{"formula": "TiV2WN4", "sg": "P3m1", "xc": "PBEsol", "average DOS within approximately ±0.2 eV of the Fermi level [states/eV per atom]": 0.319, "Voigt–Reuss–Hill shear modulus [GPa]": 247.3, "Young's modulus (Voigt–Reuss–Hill average) [GPa]": 598.9, "second-order elastic constant C11 [GPa]": 648.4, "second-order elastic constant C12 [GPa]": 206.7, "second-order elastic constant C13 [GPa]": 141.7}
{"formula": "NiRh2Ga3", "sg": "P4/mmm", "xc": "rSCAN", "average DOS within approximately ±0.2 eV of the Fermi level [states/eV per atom]": 0.457}
{"formula": "TaTi3", "sg": "I4/mmm", "case": "cell parameters taken from TaAl3", "xc": "PBEsol", "average DOS within approximately ±0.2 eV of the Fermi level [states/eV per atom]": 1.468, "average Fermi velocity [10⁵ m/s]": 2.758, "orientationally averaged unscreened plasma frequency [eV]": 5.377, "basal-plane Drude plasma energy ħω_p [eV]": 4.896, "free-carrier plasma energy in the c direction [eV]": 6.227, "ρ0λ averaged over transport directions [10⁻¹⁶ Ω m²]": 6.342}
{"formula": "MgHf4InN2", "sg": "P-6m2", "case": "cell parameters taken from MgTi4InN2", "xc": "r2SCAN", "average DOS within approximately ±0.2 eV of the Fermi level [states/eV per atom]": 0.361}
{"formula": "WV2", "sg": "Fd-3m", "case": "cell parameters taken from TaV2", "xc": "HSE06", "average DOS within approximately ±0.2 eV of the Fermi level [states/eV per atom]": 0.372}
{"formula": "LiZnGe", "sg": "F-43m", "xc": "rev-vdW-DF2", "average DOS within approximately ±0.2 eV of the Fermi level [states/eV per atom]": 0.385, "average Fermi velocity [10⁵ m/s]": 10.41}
{"formula": "Pd3Hg", "sg": "I4/mmm", "xc": "r2SCAN+SOC", "average DOS within approximately ±0.2 eV of the Fermi level [states/eV per atom]": 0.688, "average Fermi velocity [10⁵ m/s]": 3.432}
{"formula": "KSr2Ca3", "sg": "P4/mmm", "xc": "PBEsol", "average DOS within approximately ±0.2 eV of the Fermi level [states/eV per atom]": 1.107, "Voigt–Reuss–Hill shear modulus [GPa]": 6.20, "Young's modulus (Voigt–Reuss–Hill average) [GPa]": 15.83, "second-order elastic constant C11 [GPa]": 26.32, "second-order elastic constant C12 [GPa]": -0.39, "second-order elastic constant C13 [GPa]": 9.26}
{"formula": "LaPtSi", "sg": "I41md", "xc": "r2SCAN", "average DOS within approximately ±0.2 eV of the Fermi level [states/eV per atom]": 0.607}
{"formula": "NbRuPtAl", "sg": "I-4m2", "xc": "r2SCAN", "average DOS within approximately ±0.2 eV of the Fermi level [states/eV per atom]": 0.288, "average Fermi velocity [10⁵ m/s]": 3.479}
{"formula": "Ca2Pd3Ge", "sg": "R-3m", "xc": "r2SCAN", "average DOS within approximately ±0.2 eV of the Fermi level [states/eV per atom]": 0.291, "orientationally averaged unscreened plasma frequency [eV]": 4.159, "basal-plane Drude plasma energy ħω_p [eV]": 3.469, "free-carrier plasma energy in the c direction [eV]": 5.275, "ρ0λ averaged over transport directions [10⁻¹⁶ Ω m²]": 20.55, "ρ0λ within the basal plane [10⁻¹⁶ Ω m²]": 27.36}
{"formula": "fluorite-type AuIn2", "case": "-0.75% strain applied along the [110] axis", "xc": "r2SCAN", "average DOS within approximately ±0.2 eV of the Fermi level [states/eV per atom]": 0.331, "average Fermi velocity [10⁵ m/s]": 12.10, "energy difference ΔE with respect to the unstrained lattice [meV atom⁻¹]": 0.047, "uniaxial tensile stress (negative in compression) [GPa]": -0.268}
{"formula": "L10 NiFe", "case": "shear strain of +3.6% between the [001] and [100] directions", "xc": "r2SCAN+SOC", "average DOS within approximately ±0.2 eV of the Fermi level [states/eV per atom]": 0.636, "maximum local spin moment [μB]": 2.922, "largest orbital moment magnitude on any atom [μB]": 0.043, "experimental value": "unstrained Fe0.5Ni0.5 (alloy, Fm-3m): ordered moment = 2.6 μB (for Fe, neutron diffraction and magnetometry)"}
{"formula": "BaSbSi", "sg": "P-6m2", "case": "cell parameters taken from BaGeSi", "xc": "HSE06", "average DOS within approximately ±0.2 eV of the Fermi level [states/eV per atom]": 0.482}
{"formula": "Lu3RhNi2", "sg": "P4/mmm", "case": "on the lattice of Sc3RhNi2", "xc": "r2SCAN+rVV10", "average DOS within approximately ±0.2 eV of the Fermi level [states/eV per atom]": 0.507}
{"formula": "TaW2B6", "sg": "R-3m", "xc": "PBEsol", "average DOS within approximately ±0.2 eV of the Fermi level [states/eV per atom]": 0.303}
{"formula": "BaSrSc4In2Ga2", "sg": "Amm2", "xc": "PBEsol", "average DOS within approximately ±0.2 eV of the Fermi level [states/eV per atom]": 1.203, "Voigt–Reuss–Hill shear modulus [GPa]": 22.18, "Young's modulus (Voigt–Reuss–Hill average) [GPa]": 57.58, "Poisson's ratio (Voigt–Reuss–Hill average)": 0.298, "polycrystalline P-wave velocity [km s⁻¹]": 4.028, "polycrystalline transverse sound velocity [km s⁻¹]": 2.161}
{"formula": "Nb2VRh", "sg": "P4/mmm", "xc": "rVV10", "average DOS within approximately ±0.2 eV of the Fermi level [states/eV per atom]": 0.954, "average Fermi velocity [10⁵ m/s]": 2.850}
{"formula": "MgRh2NiC", "sg": "P4/mmm", "xc": "PBEsol+SOC", "average DOS within approximately ±0.2 eV of the Fermi level [states/eV per atom]": 0.279}
{"formula": "VSnSSe3", "sg": "Cm", "xc": "HSE06+D3(BJ)", "average DOS within approximately ±0.2 eV of the Fermi level [states/eV per atom]": 0.072, "spin polarisation in the vicinity of the Fermi level [%]": 75.40, "maximum local spin moment [μB]": 1.260}
{"formula": "TiGaTa2C4", "sg": "P2/m", "xc": "HSE06", "average DOS within approximately ±0.2 eV of the Fermi level [states/eV per atom]": 0.164}
{"formula": "Ti2N", "sg": "R-3m", "case": "cell parameters taken from Mo2N", "xc": "r2SCAN", "average DOS within approximately ±0.2 eV of the Fermi level [states/eV per atom]": 0.946, "average Fermi velocity [10⁵ m/s]": 2.608, "orientationally averaged unscreened plasma frequency [eV]": 4.312, "basal-plane Drude plasma energy ħω_p [eV]": 4.128, "free-carrier plasma energy in the c direction [eV]": 4.660, "ρ0λ averaged over transport directions [10⁻¹⁶ Ω m²]": 8.209}
{"formula": "BaPt4Cd", "sg": "F-43m", "case": "+2% biaxial strain in the (001) plane, other dimensions held", "xc": "PBEsol", "average DOS within approximately ±0.2 eV of the Fermi level [states/eV per atom]": 0.767, "energy difference ΔE with respect to the unstrained lattice [meV atom⁻¹]": 14.44, "mean in-plane stress σ∥ (positive = tensile) [GPa]": 5.720}
{"formula": "AlTlBi2", "sg": "I-42d", "xc": "r2SCAN+SOC", "average DOS within approximately ±0.2 eV of the Fermi level [states/eV per atom]": 0.135}